Simulation summary

crystal  symmetry  system  theory  remark  result
CdTiO3 (cadmium metatitanate)  Pmc2_1  -  r²SCANh  -  electronic permittivity 5.71; lowest optical vibration at Γ 39 cm⁻¹; highest vibration at Γ, with the longitudinal shift 803 cm⁻¹
CuNbO3  R3c  -  Meep, on r²SCAN+U with the gap of HSE06  -  wire-grid extinction ratio at 248 nm 14.8 dB; wire-grid transmittance at 248 nm 61 %
Ag2O9Pd3  Cmmm  -  DFT (r2SCAN)  -  energy of formation -0.23 eV/atom
HfPtZn2  Fm-3m  -  DFT (r2SCAN)  -  calculated band gap 0.00 eV
In5Ga2N7  P31  -  DFT (r2SCAN)  -  density 6.75 g/cm³; energy above competing phases 39 meV/atom; cohesive energy 3.88 eV/atom
SiS2F12  R-3m  (10-14) surface  r²SCAN+rVV10  perhaps lowered by a distortion  surface energy 0.12 J/m2
F3NORu  Aea2  -  optB86b-vdW  -  density 3.83 g/cm³; energy above competing phases 30 meV/atom
chalcopyrite lithium indium ditelluride  I-42d  -  DFT (r2SCAN)  -  shear modulus 12 GPa; Young's modulus 31 GPa
B6O13Zn4  I-43m  -  DFT (r2SCAN)  -  electronic permittivity by r2SCAN 3.11
Ge3Li2Na3  P6_3/mcm  -  DFT (r2SCAN)  -  volume 20.4 Å³/atom
Ge3H4Si  P3m1  -  hybrid DFT (HSE06)  -  calculated least direct gap 2.10 eV
BiO16Sb7Zn4  Pm  -  r²SCAN+rVV10  -  net moment 0.00 μB/atom
Sb2Zn  P2_1/c  temperature: 600, bands: hse06, doping: 19  Boltzmann transport at a constant relaxation time (r²SCAN's bands fitted to HSE06's, with spin-orbit coupling)  -  Seebeck coefficient with 10¹⁹ holes per cm³ at 600 K from the bands alone 325 μV/K; conductivity mass with 10¹⁹ holes per cm³ at 600 K 0.30 mₑ; complexity factor with 10¹⁹ holes per cm³ at 600 K 3.0; peak power factor with holes at 600 K for 10 fs 16.7 μW/(cm K²); peak power factor with holes at 600 K for 10 fs along the best axis 37.1 μW/(cm K²); ratio of the best axis's peak power factor with holes at 600 K to the worst axis's at that doping 15.6
Ag2AuGe2P6Si3  Cm  -  strained cells' stresses (r²SCAN)  -  longitudinal modulus, as AMSET was given it 145 GPa
BiLa4LuO24V6  I-4m2  -  DFT (r2SCAN)  -  volume 14.7 Å³/atom
C2HfZr (10-14)  R-3m  -  DFT (r2SCAN)  -  work function 4.13 eV